| compound | symmetry | method | me* [m_e] |
|---|---|---|---|
| C18H14N2O4S | P-1 | r2SCAN+rVV10 | 3.20 |
| C8H30N4O12P4 | P-1 | r2SCAN+rVV10 | 1.60 |
| CaSb2H2F14 | P21/c | r2SCAN | 0.97 |
| AsI3 | P-31m | r2SCAN+rVV10 | 0.77 |